Computed values

Task: estimate the HSE06//r2SCAN+rVV10 result for the reaction 1/2 O2(g) → O(surface) on initially bare Ge(100), with buckled dimers (p(2×2)), after adsorbing 1.6 O per nm² (1.28 nm² cell) (remark: r2SCAN+rVV10 missed its lab check on metals; a rebuilt layer, which a real surface needn't reach).
Answer: mean reaction energy (from zero up to this coverage) -2.36 eV and mean reaction energy (from 0.8 per nm² up to this coverage) -2.45 eV

Q: What does ωB97M-V/SMD//B3LYP-D4 give for the aqueous cleavage of the Si-Si bond of SiH2(SiH3)-SiH3 (a cluster model of silicon) by H3PO4 (3 further explicit waters, etchant at 1 mol/L, direct path with no adduct) (remark: this method missed its lab check; the change with temperature is unreliable)?
A: The Gibbs energy barrier at 80 °C (largest rise from the reactants or any minimum reached first) is 144.1 kJ/mol, the log10 of the Eyring rate per bond in s⁻¹ (80 °C, 1 mol/L of etchant) is -8.4, the Gibbs energy barrier at 160 °C (largest rise from the reactants or any minimum reached first) is 159.5 kJ/mol and the log10 of the Eyring rate per bond in s⁻¹ (160 °C, 1 mol/L of etchant) is -6.3.